DFT results

4H-carborundum, Fe incorporated on the Si sublattice (FeSi), 4H, hexagonal Si site, charge state +1, 1 unpaired electron | r²SCAN + T-matrix (remark: not checked against measurements; the defect's scattering is probably a little low; a weak resonance can come from the cell's size; leaves out scattering by the defect's spin or reorientation) | ν_res for phonon scattering: 6.3 THz